Formula; Symmetry; Case; Method; Volume per atom [Å³/atom]
AuZn2Sn2; Ccc2, No. 37; -; DFT-PBE; 22.1
NiAuSn8; C222, No. 21; ε_[001] = +1.5%, uniaxial; DFT-PBE; 25.1